Task: estimate the GGA-PBEsol result for the Σ85 (760)[001] symmetric tilt grain boundary in fcc Rh (remark: the same calculation in r2SCAN missed its lab check; a lower structure may exist; may depend on the cell's size).
Answer: grain boundary energy 1.160 J/m²

Q: What does PBE0-D3(BJ)//ωB97X-D3(BJ) give for the gas-phase dissociative ionization e⁻ + BF3(NCMe) → BF2(NCMe) + F⁺ + 2 e⁻ (NCMe: acetonitrile) (remark: not checked against measurements)?
A: The thermochemical threshold energy at 0 K is 23.01 eV.

Q: What does scalar-relativistic MP2 give for a pair of neutral Li and C atoms in vacuum (lowest electronic state obtained, classical binary collision, repulsive part of the potential only, energy in the centre-of-mass frame) (remark: not checked against measurements)?
A: The momentum-transfer cross section (at 100 eV) is 0.748 Å², the momentum-transfer cross section (at 300 eV) is 0.323 Å², the momentum-transfer cross section (at 1000 eV) is 0.101 Å² and the momentum-transfer cross section (at 3000 eV) is 0.0259 Å².

Task: estimate the harmonic transition-state theory on RPBE//rev-vdW-DF2 result for the reaction Cu(Me-amd)* + H* → Cu* + HMe-amd* on Al-terminated θ-CuAl2(001) (HMe-amd: N,N'-dimethylacetamidine, Me-amd: N,N'-dimethylacetamidinate) (remark: the surface itself rearranges; only an estimate, as no saddle converged).
Answer: log10 of the forward rate constant in s⁻¹ (200 °C, per site at unit coverages) -2.1, log10 of the forward rate constant in s⁻¹ (300 °C, per site at unit coverages) 0.3, log10 of the forward rate constant in s⁻¹ (400 °C, per site at unit coverages) 2.1 and log10 of the backward rate constant in s⁻¹ (300 °C, per site at unit coverages) 6.5

Task: estimate the r²SCAN result for an O atom (bonded to 4 In; 3.38 Å from the defect) at an O vacancy holding two H (charge +2; as one H on metal and a hydroxyl; the missing O was bonded to 2 In and 2 Ga; nearest metals Ga at 2.0 Å, In at 2.2 Å, Ga at 2.2 Å, In at 2.7 Å and Ga at 3.4 Å) in non-crystalline In-Ga oxide of metal composition In:Ga = 3:1 (remark: such values missed their lab check; a learned potential made the glass).
Answer: quadrupole coupling C_Q of ¹⁷O -1.67 MHz and field-gradient asymmetry η 0.20

Task: estimate the r²SCAN+rVV10 on rescaled rev-vdW-DF2 geometries result for Mg in place of one Pd atom 4.5 Å below the Pd(111) surface (remark: the same calculation in rev-vdW-DF2 missed its lab check on pure metals).
Answer: substitution energy (Mg taken from solid Mg, Pd returned to solid Pd) -2.17 eV

Task: estimate the PBEsol on rescaled r²SCAN geometries result for the Ti–C complex, with Ti substituting for Al and C sitting off-center in the Ni vacancy, in nickel monoaluminide in Pm3̄m (CsCl prototype, 108 atoms in the defect-free supercell) (remark: not checked against measurements; the lone C has another site of nearly the same energy; may include binding to the vacancy beside C).
Answer: binding energy (of the most stable configuration found, positive if they attract) 0.852 eV

Q: What does r²SCAN give for an O atom (bonded to 1 In and 2 Zn; 3.93 Å from the defect) at interstitial H (charge +1; as a hydroxyl; nearest metals Zn at 2.4 Å, Zn at 2.5 Å, Zn at 2.5 Å, Zn at 2.6 Å and Zn at 2.7 Å) in non-crystalline In-Zn oxide of metal composition In:Zn = 1:5 (remark: such values missed their lab check; a learned potential made the glass; includes a lasting rearrangement of the glass; the sign means little, as η is near 1)?
A: The quadrupole coupling C_Q of ¹⁷O is -3.26 MHz and the field-gradient asymmetry η is 0.98.